Simulation summary

Q: What does BLYP+D3 give for C4H5N3O2 in P1 (at 6 GPa)?
A: The hole eff. mass (directional harmonic avg.) is 1.482 mₑ.

Q: What does HSE06 give for lanthanum yttrium lutetium oxide (La3YLu2O9) in P3m1?
A: The lattice parameter a is 3.773 angstrom, the unit-cell parameter c is 17.87 angstrom, the density is 7.534 g/cm3 and the average distance from each atom to its closest neighbor is 2.321 angstrom.

Q: What does SCAN give for TlK2PO4 in Imm2?
A: The calculated electronic band gap is 4.07 eV.

Q: What does PBEsol give for Ag2PdAuSn2 in P4/nmm (on the lattice of Cu2PdAuSn2)?
A: The D(E) averaged from about 0.4 eV below to about 0.4 eV above E_F is 0.298 states/eV per atom.